First-principles data

When the etch step (*O)3Si(CH3) + HCl(g) → (*O)3SiCl + CH4(g) (HCl replacing CH3) on a-SiO2 surface at a coverage of 4.1 Si-CH3 nm⁻² (reaction site: Si, initial bonds to O: 1.61, 1.64 and 1.66 Å, to C: 1.84 Å, bond broken: 1.84 Å, cell area: 1.45 nm²) is calculated with transition-state theory on HSE06-D3(BJ)//r2SCAN+rVV10 with a ωB97M-V cluster correction (remark: r2SCAN+rVV10 missed its lab check on barriers; may include the release of crowding strain; one patch of a glass that a learned potential made; one site of one small amorphous model), the log10 of the reaction rate per free site in s⁻¹ from the gas phase at 1 Torr and 25 °C is -31.7, the log10 of the reaction rate per free site in s⁻¹ from the gas phase at 1 Torr and 250 °C is -17.0, the log10 of the reaction rate per free site in s⁻¹ from the gas phase at 1 Torr and 600 °C is -9.0, the log10 of the forward rate constant (s⁻¹) at 25 °C, starting from the adsorbed reactant is -28.1, the log10 of the forward rate constant (s⁻¹) at 250 °C, starting from the adsorbed reactant is -11.0 and the log10 of the forward rate constant (s⁻¹) at 600 °C, starting from the adsorbed reactant is -1.9. We ran transition-state theory on rev-vdW-DF2//r2SCAN+rVV10 on the etch step H2O2(g) → H2O (near the surface, with no covalent bond to it) + O (on a further Si and a further Si), with the surface's Si-Si parted (the first reaction of H2O2 near the Si-Ge back bond of (*Ge)2(*GeH)SiH; Ge in place of three of the site's Si neighbours) on mono-H-terminated Si(100)-(2×1) (one H bonded to each dimer atom) (1.18 nm² surface cell) (remark: r2SCAN+rVV10 missed its lab check on barriers; another bond may react more easily) and found that its log10 of the reaction rate per free site (s⁻¹) from the gas at 1 Torr and 25 °C is -3.0, its log10 of the reaction rate per free site (s⁻¹) from the gas at 1 Torr and 250 °C is -0.7, its log10 of the reaction rate per free site (s⁻¹) from the gas at 1 Torr and 600 °C is 0.7, its base-10 logarithm of the forward rate constant in s⁻¹ at 25 °C, with the adsorbed state as the initial state is 3.4, its base-10 logarithm of the forward rate constant in s⁻¹ at 250 °C, with the adsorbed state as the initial state is 7.1 and its base-10 logarithm of the forward rate constant in s⁻¹ at 600 °C, with the adsorbed state as the initial state is 9.2.